{"compound": "4H-silicon carbide", "space_group": "P6₃mc", "system": "Sc-Mg pair (Sc_{Si}–Mg_{Si}), most stable configuration of each charge state", "method": "HSE06", "remark": "the spin is unsure; not checked against measurements", "minimum eigenvalue of the elastic dipole tensor P(q = +1), electron chemical potential at the VBM (positive for a defect that expands the host) [eV]": 15.7, "intermediate principal value of the force dipole tensor (elastic dipole, positive for dilation of the crystal) in the +1 charge state, E_F at the valence band top [eV]": 28.6, "largest principal elastic dipole component, q = +1, Fermi level referenced to and set at the VBM (positive sign for lattice dilation) [eV]": 29.0}